Simulation summary

Task: estimate the r2SCAN result for YNi2Te3 [P2_1/m].
Answer: R at λ = 450 nm 32 %, R at λ = 550 nm 33 %, R at λ = 633 nm 30 % and R at λ = 650 nm 30 %

Q: What does r2SCAN give for KH2PO4 [Cc]?
A: The hole effective mass mh* at 24° from [100] is 23 m0 and the m*h,b is 48 m0.